Computed values

ordered ZrSe1.5Te0.5 (space group Cm) was studied in PBE+D3(BJ), where its formation energy per atom equals -1.2 eV atom⁻¹.

Within BLYP, SrPbHfTiO6 (space group Pmmm) (remark: doubtful: it includes the strain energy of another functional's geometry) is found to have a formation energy per atom of -3.0 eV atom⁻¹.

Within DFT (r2SCAN), Janus PtSSe (space group P3m1) (remark: doubtful: it includes the strain energy of another functional's geometry) is found to have a formation energy per atom of -0.4 eV atom⁻¹.

A 2D form of PdPtBr2Cl2 was studied in SevenNet-0 (machine-learned potential) (remark: doubtful: it relaxed to a cell whose proportions differ from the given one's by over 8%), where its formation energy per atom equals -0.4 eV atom⁻¹.